## SrScHfPt2 in I-4m2
PBEsol results
lowest q = 0 optical phonon frequency ν_opt (minus sign if imaginary): 89.73 cm⁻¹